When mobile electrons in Cs3AlGe2O7 (space group No. 15) is calculated with HSE06 + SOC, the Seebeck coefficient at 300 K (doping 1e+18 per cm³) is -378 μV/K, the Seebeck coefficient at 300 K (doping 1e+19 per cm³) is -190 μV/K and the Seebeck coefficient at 300 K (doping 1e+20 per cm³) is -57 μV/K.